Calculated properties

Q: What does r2SCAN+rVV10 with HSE06 band edges give for a Sc$_{5}$Si$_{3}$(10-11)/ZnSb(001) stack (remark: this method failed a lab check: a barrier's change between two metals on one substrate)?
A: The electron injection barrier is 0.51 eV and the hole injection barrier is 0.07 eV.

Q: What does DFT-r2SCAN give for Os$_{2}$Nb$_{2}$La in I4/mmm, No. 139?
A: The V$_{zz}$(Os) is -24.4 ×10²¹ V/m², the quadrupole asymmetry parameter for osmium is 0.00, the Os quadrupolar coupling constant C$_{Q}$ (absolute value) is 508 MHz and the highest NQR transition frequency for Os is 254 MHz.

Task: estimate the r2SCAN with HSE06 band edges result for an Al antisite on the N site ($\mathrm{Al_{N}}$) in rock salt aluminum nitride (remark: further charges may be stable).
Answer: charge-state transition level (+4/+3) referenced to the VBM 2.33 eV, charge-state transition level (+4/+3) under the CBM 3.73 eV, charge-state transition level (+3/+2) referenced to the VBM 2.79 eV, charge-state transition level (+3/+2) under the CBM 3.27 eV, charge-state transition level (+2/+1) referenced to the VBM 2.98 eV and charge-state transition level (+2/+1) under the CBM 3.08 eV

Q: What does r2SCAN+rVV10 give for iridium(III) bromide (IrBr$_{3}$) in C2/m, No. 12?
A: The V$_{zz}$(Ir) is 3.40 ×10²¹ V/m², the quadrupole asymmetry parameter for iridium is 0.03, the Ir quadrupolar coupling constant C$_{Q}$ (absolute value) is 67.1 MHz and the highest NQR transition frequency for Ir is 33.6 MHz.

Task: estimate the DFT-r2SCAN result for Al$_{2}$Cu$_{2}$Se$_{3}$S in C2, No. 5.
Answer: refractive index for light polarized at θ = 83° from z and φ = 180° from x 2.574 and refractive index for light polarized at θ = 7° from z and φ = 0° from x 2.610

Task: estimate the r2SCAN+U+rVV10 shifted to the HSE06 gap result for MnSbO$_{4}$ in Cmmm, No. 65.
Answer: photon energy at which the direct absorption coefficient reaches 10 μm⁻¹ 3.52 eV

Task: estimate the HSE06 with spin–orbit coupling result for holes in Bi4Te5Se in C2/m.
Answer: absolute Seebeck coefficient S(T = 900 K) at doping level N = 1e+21 cm⁻³ 29 μV K⁻¹

Task: estimate the r2SCAN+rVV10 result for Pb(111)/1L PtSe$_{2}$.
Answer: vacuum-level shift ΔE$_{vac}$ upon sheet adsorption 0.948 eV

Measurements on CuSCN (R3m) find an optical gap of 3.6 eV (β, p-type, absorption edge at 345 nm, diffuse reflectance).
Task: estimate the GW (G₀W₀@r2SCAN) result for 3R β-copper(I) thiocyanate.
Answer: calculated bandgap 3.9 eV

Task: estimate the DFT-r2SCAN result for the 197Au Mössbauer spectrum of Sc2RuAuC in P4/mmm.
Answer: electric quadrupole splitting at the gold nucleus 0.10 mm/s, V$_{zz}$(Au) 0.99 ×10²¹ V/m² and quadrupole asymmetry parameter for gold 0.00

Task: estimate the DD-RSH-CAM result for an O vacancy ($\mathrm{V_{O}}$) in barium dititanate (BaTi$_{2}$O$_{5}$) in Pnma, No. 62 (site 4c at 0.27 0.25 0.72) (remark: further charges may be stable).
Answer: charge-state transition level (+2/+1) under the CBM 1.54 eV

Task: estimate the DFT-r2SCAN result for GaIn$_{2}$Ba$_{5}$ in Pbam, No. 55.
Answer: V$_{zz}$(In) -10.3 ×10²¹ V/m², quadrupole asymmetry parameter for indium 0.11, In quadrupolar coupling constant C$_{Q}$ (absolute value) 192 MHz, highest NQR transition frequency for In 32.0 MHz, V$_{zz}$(Ga) 4.02 ×10²¹ V/m² and quadrupole asymmetry parameter for gallium 0.64